## cubic ordered W0.75Mo0.25 (Fm-3m, No. 225)
r2SCAN meta-GGA results
real relative permittivity (n² − k²) at 633 nm: 3.3
optical dielectric constant (imaginary part, 633 nm): 26

## orthorhombic CuPdIrS4 (Imma, No. 74)
r2SCAN meta-GGA results
real relative permittivity (n² − k²) at 633 nm: 5.6
optical dielectric constant (imaginary part, 633 nm): 11

## monoclinic Ag2Ga5 (C2/m, No. 12)
r2SCAN meta-GGA results
real relative permittivity (n² − k²) at 633 nm: -30
optical dielectric constant (imaginary part, 633 nm): 28

## tetragonal La2Ni3PtP4 (P-4m2, No. 115)
r2SCAN meta-GGA results
real relative permittivity (n² − k²) at 633 nm: 1.8
optical dielectric constant (imaginary part, 633 nm): 17

## Y2CuGa3 (P3m1)
r2SCAN meta-GGA results
real relative permittivity (n² − k²) at 633 nm: 7.2
optical dielectric constant (imaginary part, 633 nm): 27

## rhombohedral La3Pd8Au (R3m, No. 160)
r2SCAN meta-GGA results
real relative permittivity (n² − k²) at 633 nm: 4.1
optical dielectric constant (imaginary part, 633 nm): 21

## orthorhombic La4Ni3Cu (Pmm2, No. 25)
r2SCAN meta-GGA results
real relative permittivity (n² − k²) at 633 nm: -3.2
optical dielectric constant (imaginary part, 633 nm): 21

## orthorhombic Nb2MoCr (Imma, No. 74)
r2SCAN meta-GGA results
real relative permittivity (n² − k²) at 633 nm: 0.05
optical dielectric constant (imaginary part, 633 nm): 30